Computed values

According to BEEF-vdW, a 2D sheet of monoclinic HfS4Se2Sn2 (C2/m, #12) (3 ML) has a cleaving energy of 0.21 J m-2.

At the optB88-vdW level, CaYIrZn (C2) shows a near-Fermi-level density of states (DOS, window half-width ≈ 0.4 eV) of 0.632 states/eV per atom.

At the PET-MAD-S 1.6 (machine-learned potential) level, the As_Sb^0 defect in orthorhombic ordered Cs2AuAs0.5Sb0.5 (Amm2, #38) (32-atom supercell, elemental reference states) shows a formation energy E_f of 0.16 eV.

At the PBEsol+DMFT level, the (100) monoclinic Co4Ni surface (C2/m, #12) (slab thickness = 3.5 Å) shows a largest lasting magnetic moment of any d shell in the paramagnetic regime of 1.417 μB, a largest instantaneous d-shell magnetic moment of 1.806 μB and a quasiparticle mass enhancement factor m*/mb of 3.600.

At the SCAN+rVV10 level, the (100) surface of CrAsTe (Pca21) (9.4 Å film) shows a net magnetic moment μ of 1.00 μB/atom.

At the HSE06 level, the (100) monoclinic CuLi5O4 surface (C2/m, #12) (slab thickness = 4.5 Å) shows a computed smallest direct gap of 2.716 eV.

At the r2SCAN level, tetragonal IrRhTaZn (I-4m2, #119) shows a near-Fermi-level density of states (DOS, window half-width ≈ 0.4 eV) of 0.282 states/eV per atom.

At the PBEsol level, the P_N defect in hexagonal MnN3Sr3 (P63/m, #176) (sublattice concentration 1/12) shows a substitution energy E_sub of 0.95 eV.

At the HISS level, the (100) surface of Ni3Ge (I4/mmm) (7.2 Å film) shows a near-Fermi-level density of states (DOS, window half-width ≈ 0.2 eV) of 0.444 states/eV per atom.

According to r2SCAN, the Zr_Nb defect in rhombohedral Mo7Nb (R-3m, #166) (sublattice concentration 1/4) has a near-Fermi-level density of states (DOS, window half-width ≈ 0.4 eV) of 0.500 states/eV per atom.

At the PBEsol level, the (11-20) surface of Ge3Si6C (R3m) (5.6 Å film) (remark: doubtful: the cells may differ in a second way, such as a distortion that only some of them made, so their differences needn't come from the stated change) shows a workfunction of 4.85 eV.

According to r2SCAN, tetragonal Hf2NiSi2 (P4/mbm, #127) has a V/N of 15.5 Å³/atom.

According to vdW-DF3-opt2, the (11-20) hexagonal C2InSc4Sn surface (P-6m2, #187) (slab thickness = 8.3 Å) has a workfunction of 3.41 eV.

According to HSE06, tetragonal Na6O9S2 (I4/mmm, #139) has a computed widest gap in the density of states around EF of 4.727 eV and a computed energy of the lowest unoccupied state relative to the highest occupied state of 4.727 eV.

According to PBEsol, CdZn2STe2 (I-4m2) has a computed energy band gap of 0.77 eV.

At the LDA level, Ta substituting for Nb in C14 NbCo2 (P63/mmc) (1 in 12) shows a near-Fermi-level density of states (DOS, window half-width ≈ 0.4 eV) of 1.629 states/eV per atom, a spin polarization around the Fermi energy of -5.82 %, a net spin magnetic moment per cell of 9.104 μB and a largest on-site spin moment of 0.565 μB.

At the optB86b-vdW level, Al3P2Sb (Imm2) (remark: doubtful: it includes the strain energy of another functional's geometry) shows an enthalpy of formation of -0.45 eV atom⁻¹.

According to PBEsol, the C_Si^0 defect (site 1 of 2) in trigonal C3MoSiTi (P3m1, #156) (48-atom supercell, elemental reference states) has a formation energy E_f of 4.84 eV.

At the PBEsol level, the C_N defect in cubic N3Y4 (Pm-3m, #221) (sublattice concentration 1/24) (remark: doubtful) shows a substitution energy E_sub of 2.92 eV.

At the r²SCAN+SOC level, the Al_Ge defect in tetragonal Ge2LaPd4 (P42/mnm, #136) (sublattice concentration 1/8) shows a near-Fermi-level density of states (DOS, window half-width ≈ 0.4 eV) of 0.514 states/eV per atom.

At the r2SCAN level, Cd substituting for Ta in LaTaO4 (Cmc21) (1 in 4) shows a net spin magnetic moment per cell of 3 μB and a largest on-site spin moment of 0.774 μB.

At the r²SCAN+rVV10 level, the (110) surface of CoNiCu3 (I4mm) (3.5 Å film) shows a net magnetic moment μ of 0.55 μB/atom.

According to HISS, hexagonal Ru3V (P63/mmc, #194) has a near-Fermi-level density of states (DOS, window half-width ≈ 0.2 eV) of 0.983 states/eV per atom.

According to SCAN+rVV10, the v_Al^0 defect (site 2 of 4) in orthorhombic Al7AsP6 (Imm2, #44) (supercell size: 28 atoms) (remark: doubtful: the moment doesn't fit the electron count, so bands are partly filled on this k-mesh) has a net spin magnetic moment per cell of 1.345 μB and a largest on-site spin moment of 0.225 μB.

At the MACE-MPA-0 (machine-learned potential) level, the v_O^0 defect (next to 2 H) in monoclinic CaH4O6Se (C2/c, #15) (24-atom supercell, elemental reference states) shows a formation energy E_f of 3.73 eV.

According to PBEsol, cubic Br6Cs2Ta (Fm-3m, #225) has an enthalpy of formation of -1.49 eV atom⁻¹.

According to PBEsol, the Zn_Cu defect in tetragonal Al5CuHf (P4/mmm, #123) (sublattice concentration 1/4) has a substitution energy E_sub of 1.09 eV.

According to r2SCAN, monoclinic As2Ni3Sb2 (P21/c, #14) has a computed energy band gap of 0.00 eV.

At the PBEsol level, the (100) surface of HfRhSi (Pnma) (12.9 Å film) shows a near-Fermi-level density of states (DOS, window half-width ≈ 0.2 eV) of 0.667 states/eV per atom.

According to HSE06, the (100) orthorhombic Ba3PtSr2 surface (Immm, #71) (slab thickness = 8.8 Å) (remark: doubtful: it includes the strain energy of another functional's geometry) has a surface formation energy of 0.41 J m-2.

At the PBEsol level, monoclinic Ga5Mo (C2/c, #15) shows a near-Fermi-level density of states (DOS, window half-width ≈ 0.4 eV) of 0.271 states/eV per atom.

At the r²SCAN+rVV10 level, monoclinic ordered In0.5Ga0.5P0.75As0.25 (Pm, #6) shows a computed widest gap in the density of states around EF of 0.887 eV and a computed energy of the lowest unoccupied state relative to the highest occupied state of 0.887 eV.